Simulation summary

| Compound | Symmetry | Case | Theory | Remark | ⁹¹Zr Fermi contact term A$_{iso}$ [MHz] |
|---|---|---|---|---|---|
| monoclinic ZrO2 | P21/c | Ti on Zr's site next to interstitial O, charge +1, spin 1/2, about C1 symmetry, nucleus: Zr with 8 O at 2.05 to 2.78 Å, 2.78 Å from the atom with the most spin | HSE | the isotropic part is numerically unsure by about 3 MHz; the isotropic part lacks core polarization | -2.74 |